Crystal	Space group	Case	Functional	D(E) averaged from about 0.4 eV below to about 0.4 eV above E_F [states/eV per atom]
Zr2Al2Si2C5	R-3m	neutral Al-on-Zr antisite, 33-atom cell	HSE	0.082